Simulation summary

CaCoMnGe2 (I-4m2), (100) surface, 5.9 Å film by HSEsol -> density of electronic states g(E) within roughly 0.2 eV on either side of the Fermi level 0.246 states/eV per atom, maximum site-projected spin moment 3.823 μB
Co$_{2}$AgAl(11$\bar{2}$0) (P3m1, No. 156), 8.1-Å-thick slab by HSE06 -> density of electronic states g(E) within roughly 0.2 eV on either side of the Fermi level 0.199 states/eV per atom, spin polarization near E$_{F}$ 4.37 %, maximum site-projected spin moment 2.184 μB
Ta2MoSi2 (P4/mbm), (100) surface, 13.1 Å film by HSE06 -> density of electronic states g(E) within roughly 0.2 eV on either side of the Fermi level 0.315 states/eV per atom
MgNi$_{4}$P$_{2}$(11$\bar{2}$0) (R$\bar{3}$m, No. 166), 9.4-Å-thick slab by HSE06 -> density of electronic states g(E) within roughly 0.2 eV on either side of the Fermi level 0.386 states/eV per atom
Pd$_{5}$Au(010) (C2/m, No. 12), 12.4-Å-thick slab by optB88-vdW (remark: doubtful) -> density of electronic states g(E) within roughly 0.2 eV on either side of the Fermi level 2.026 states/eV per atom
La$_{4}$YGa$_{5}$(101) (P4/mmm, No. 123), 14.4-Å-thick slab by SOGGA -> density of electronic states g(E) within roughly 0.2 eV on either side of the Fermi level 0.756 states/eV per atom
Ti2WAl (Fm-3m), (110) surface, 6.7 Å film by PBEsol (remark: doubtful: the average over energy may be far from the value at the Fermi level itself, and can even change the other way) -> density of electronic states g(E) within roughly 0.2 eV on either side of the Fermi level 1.090 states/eV per atom
ScPt$_{2}$In(110) (P4/mmm, No. 123), 17.0-Å-thick slab by SCAN+rVV10 -> density of electronic states g(E) within roughly 0.2 eV on either side of the Fermi level 0.371 states/eV per atom
ScPtIn2 (I4/mmm), (100) surface, 11.2 Å film by HSE06 -> density of electronic states g(E) within roughly 0.2 eV on either side of the Fermi level 0.412 states/eV per atom
Ta2WGe6 (C222) by r2SCAN -> density of electronic states g(E) within roughly 0.2 eV on either side of the Fermi level 0.266 states/eV per atom
SrScIn (P4/nmm), (100) surface, 7.4 Å film by r2SCAN+SOC -> density of electronic states g(E) within roughly 0.2 eV on either side of the Fermi level 0.862 states/eV per atom
Ag$_{3}$Te(0001) (P6$_{3}$/mmc, No. 194), 4.7-Å-thick slab by LDA -> density of electronic states g(E) within roughly 0.2 eV on either side of the Fermi level 0.421 states/eV per atom